Calculations on a neutral silicon-on-germanium antisite in ordered Ge0.2Si0.8 (R-3m, no. 166) (germanium-rich, 30 atoms/cell) with DFT (LDA) (remark: doubtful: it includes the strain energy of another functional's geometry) yield an energy of formation of 0.0 eV.